Simulation summary

Crystal & Space group & Case & Method & Remark & E$_{form}$ [eV] \\
\hline
SrAuSi & P63/mmc & neutral Si-on-Au antisite, 24-atom cell, from the pure elements & r²SCAN & - & -0.03 \\
ordered Ga$_{0.75}$Al$_{0.25}$P$_{0.25}$Sb$_{0.75}$ & No. 25 & neutral P-site vacancy, 32-atom cell, from the pure elements & WC & doubtful: it includes the strain energy of another functional's geometry & 2.92 \\
ZrP2O6F2 & P-3 & neutral P vacancy, 33-atom cell, from the pure elements & HSE06+D3(BJ) & doubtful: it includes the strain energy of another functional's geometry & 17.82 \\
Cs2SnHgBr6 & Fm-3m & neutral Sn interstitial, 40-atom cell, from the pure elements & r²SCAN+D3(BJ) & doubtful & 1.75 \\
Sr3Ga3Al2 & P21/m & neutral Sr interstitial, 32-atom cell, from the pure elements & HSE & doubtful: it includes the strain energy of another functional's geometry & 2.81 \\
Ba$_2$Cu$_4$GeSb$_3$ & No. 115 & neutral Cu-site vacancy (site 1 of 3), 30-atom cell, from the pure elements & HSE & doubtful: it includes the strain energy of another functional's geometry & 0.77 \\
LaIr$_2$Zn$_2$B & No. 123 & neutral La-site vacancy, 24-atom cell, from the pure elements & LDA & doubtful: it includes the strain energy of another functional's geometry & 4.11 \\
MoIr$_7$ & No. 225 & neutral Mo on the Ir site (next to 12 Ir), 32-atom cell, Ir-rich & SCAN & doubtful: it includes the strain energy of another functional's geometry & -0.34 \\
B$_6$N$_3$P$_2$As & No. 156 & neutral N-site vacancy (site 3 of 3), 48-atom cell, from the pure elements & HSE & doubtful: it includes the strain energy of another functional's geometry & 4.28 \\
Ga$_6$P$_3$As$_2$Sb & No. 6 & neutral Ga-site vacancy (site 1 of 6), 24-atom cell, from the pure elements & GGA-PBEsol & doubtful & 3.48 \\
Sc2In2GaN5 & R-3m & neutral N vacancy (next to 6 In), 30-atom cell, from the pure elements & GGA-PBEsol & - & 1.81 \\
VSi$_2$ & No. 139 & neutral vanadium on the Si site, 27-atom cell, V-rich & r²SCAN & - & 0.27 \\
SrLaPt$_2$P$_2$ & No. 194 & neutral P on the Pt site, 36-atom cell, from the pure elements & r²SCAN & - & 1.54 \\
Sr$_3$PtPd$_8$ & No. 12 & neutral Sr-site vacancy (16-fold site), 36-atom cell, from the pure elements & r²SCAN & - & 3.10 \\
Mg12In3Ga & P4/mmm & neutral In-on-Mg antisite (site 3 of 5), 32-atom cell, from the pure elements & r²SCAN & - & -0.04 \\
Zr$_5$TaGe$_4$ & No. 83 & neutral Zr-site vacancy (6-fold site), 30-atom cell, from the pure elements & PET-MAD-S 1.6 (machine-learned potential) & - & 3.47 \\